[r2SCAN] C-segregated Mo(001)/TiN(001) coincidence interface, preferred site, area per solute 0.79 nm², surface cell ratio 8:9, relative rotation 45°, residual TiN strain -0.7% / -0.7% (remark: an idealized interface, with no sites tried inside the TiN): shortest C-Mo distance from the solute = 2.05 Å, shortest C-Ti distance from the solute = 2.29 Å, q_Bader of the C solute = -1.58 e, atomic volume of the C solute (Voronoi) = 10.1 Å3